First-principles data

crystal  space group  theory  remark  energy of mixing from SrAu3Ga and SrPd3Ga in the P4/nmm structure [meV/atom]
monoclinic Sr2Pd3Au3Ga2  C2/m  MACE-MPA-0 (machine-learned potential)  doubtful: the cell and its end members may not have kept one structure  -11.04